DFT results

Crystal & Symmetry & Case & Theory & Mixing energy [meV/atom] & Interaction parameter Ω [eV per shared site] & Mass density [g/cm^3] & Excess volume relative to Vegard's law [%] \\
\hline
W$_{3.75}$V$_{1.25}$Si$_3$ & No. 140 & random-alloy phase & r2SCAN & -33.7 & -0.288 & 12.48 & 0.1 \\